Simulation summary

w-BN(11-20) surface, t_film = 10.2 Å by HSE06@PBE → valence band maximum below the vacuum level 7.60 eV